## VSn3S8 (P-3m1), sheet, 1 layer
PBE+D3(BJ) results
remark: doubtful: the cell's symmetry or starting geometry may have kept it from a lower structure
mean distance to the nearest neighbour: 2.479 Å
height between the outermost atoms: 3.005 Å